Simulation summary

1. ScNbCo2 [P4/mmm, #123]: MGGAC density of states within about 0.2 eV of the Fermi level 0.553 states/eV per atom, mean Fermi velocity 3.204 10⁵ m/s, spin polarisation near the Fermi level 68.36 %, largest spin moment on one atom 1.420 μB
2. Ca2PtNi3 [R-3m, #166], neutral N interstitial, 24-atom cell, chemical potentials of the pure elements: PBEsol formation energy -0.6 eV
3. Ge3Si2C(11-20) surface [P3m1, #156], 9.3 Å thin film: HSE06 (remark: doubtful: it includes the strain energy of another functional's geometry) surface energy 1.0 J/m²
4. Au5In(110) surface [P2/m, #10], 11.4 Å thin film: r²SCAN (remark: doubtful: the cells may differ in a second way, such as a distortion that only some of them made, so their differences needn't come from the stated change) work function 4.7 eV
5. CsLiZrF6 [P312, #149]: PET-MAD-S 1.6 (machine-learned potential) lowest optical phonon at the zone centre (negative if imaginary) 51.72 cm⁻¹
6. GeAs2Te4 [R-3m], Bi substituting for As, 25% Bi: optB86b-vdW calculated widest gap near the Fermi level 0.288 eV, calculated gap between filled and empty levels 0.288 eV
7. TiSn2S2Se4 [P-3m1, #164], Zr atom occupying a Ti lattice site, substitution level 1/4: MACE-MPA-0 (machine-learned potential) (remark: doubtful: it includes the strain energy of another functional's geometry) substitution energy -0.7 eV
8. Na2BaFeV2O8 [P-3m1, #164]: MGGAC calculated band gap 0.0 eV
9. BaCu2In [R-3m, #166], neutral O interstitial, 32-atom cell, chemical potentials of the pure elements: BEEF-vdW (remark: doubtful: it includes the strain energy of another functional's geometry) formation energy -3.7 eV
10. GeS2 [Fdd2], Mn substituting for Ge (site 1 of 2), 1 in 12: HSE06 (remark: doubtful: it includes the strain energy of another functional's geometry) substitution energy 1.4 eV
11. Pt2AuZn7 [P3m1, #156]: r2SCAN-L density of states within about 0.4 eV of the Fermi level 0.300 states/eV per atom
12. ScInW2O8 [P-3m1]: SevenNet-l3i5 (machine-learned potential) volume 19 Å³ per atom
13. AgCu [P4mm], Li substituting for Ag (site 2 of 5), 1 in 20: r²SCAN lattice constant a 2.849 Å, lattice constant c 17.62 Å, mean distance from the doped site to its 13 nearest neighbours 2.825 Å, change in volume per atom -0.536 %
14. Ba2HfSe4 [P21/m, #11], neutral Li interstitial, 28-atom cell, chemical potentials of the pure elements: r²SCAN formation energy -0.2 eV
15. HfCuGa [P-62m, #189]: PBEsol volume 16 Å³ per atom
16. SrAu5Zn, thin (100)-oriented layer, roughly 11 Å in thickness, outermost Au sites occupied by Pd: PBEsol (remark: doubtful) density of states within about 0.2 eV of the Fermi level 0.382 states/eV per atom
17. MgIn4Ga4 [I4/mmm, #139]: LDA (remark: doubtful: it includes the strain energy of another functional's geometry) formation energy 0.0 eV per atom
18. delafossite AgInO2 [R-3m], Mn substituting for In, 1 in 7: HSE06 calculated gap between filled and empty levels 1.547 eV, net spin moment of the cell 4 μB, largest spin moment on one atom 3.587 μB
19. MgSc2InN [P4/mmm], neutral Sc-on-Mg antisite, 30-atom cell: PBEsol density of states within about 0.4 eV of the Fermi level 0.278 states/eV per atom
20. InSnSb(11-20) surface [R3m, #160], 6.3 Å thin film: PET-MAD-S 1.6 (machine-learned potential) surface energy 0.3 J/m²
21. RhAuCu2 [P4/mmm]: PBEsol density of states within about 0.2 eV of the Fermi level 1.037 states/eV per atom, mean Fermi velocity 2.950 10⁵ m/s, shear modulus (Hill average) 51.69 GPa, Young's modulus (Hill average) 142.2 GPa, elastic constant C11 261.8 GPa, elastic constant C12 147.0 GPa
22. CrRuIrGa, (110) film, about 10 Å thick, with Mn for the outermost Cr: PBEsol work function 4.8 eV
23. Hf3Ti2Ge3 [P63/mcm]: v2-sregTM density of states within about 0.4 eV of the Fermi level 0.558 states/eV per atom
24. GaAlSe3, sheet: r²SCAN lattice constant a 3.683 Å, lattice constant b 12.94 Å, height between the outermost atoms 8.683 Å
25. Mg3Zn2(100) surface [Immm, #71], 8.8 Å thin film: MS0 (remark: doubtful: it includes the strain energy of another functional's geometry) surface energy 0.9 J/m²
26. Heusler TiRu2Si(110) surface, 18.9 Å thin film: optB88-vdW density of states within about 0.2 eV of the Fermi level 0.240 states/eV per atom
27. YScSe2 [P-3m1, #164]: r²SCAN formation energy -1.9 eV per atom
28. RaSr2NiO5 [Immm, #71]: PBEsol volume 14 Å³ per atom
29. AlB2-type YB2 [P6/mmm, #191], Sr atom occupying an Y lattice site, substitution level 1/8: r2SCAN+rVV10 density of states within about 0.4 eV of the Fermi level 0.318 states/eV per atom
30. Zr2GaN(11-20) surface [R3m, #160], 6.4 Å thin film: r2SCAN+SOC (remark: doubtful: it includes the strain energy of another functional's geometry) surface energy 1.8 J/m²
31. K2CoSnO4 [I-4, #82], neutral K vacancy (site 2 of 2), 32-atom cell, chemical potentials of the pure elements: HSE06 (remark: doubtful: it includes the strain energy of another functional's geometry) formation energy 3.5 eV
32. FePt3Cu2(010) surface [Cmmm, #65], 5.8 Å thin film: HSE06 (remark: doubtful: it includes the strain energy of another functional's geometry) surface energy 2.0 J/m²